Calculated properties

At the LAK on r2SCAN geometries level, an O atom (bonded to 1 In, 2 Ga and 1 Zn; 2.74 Å from the defect) at an O vacancy (charge +2; the missing O was bonded to 2 In and 2 Ga; nearest metals Ga at 2.2 Å, In at 2.3 Å, Ga at 2.3 Å, In at 2.7 Å and Zn at 3.0 Å) in amorphous-phase InGaZnO4 (remark: such values missed their lab check; a learned potential made the glass; includes a lasting rearrangement of the glass) shows a nuclear quadrupole coupling constant C_Q of ¹⁷O of -3.26 MHz.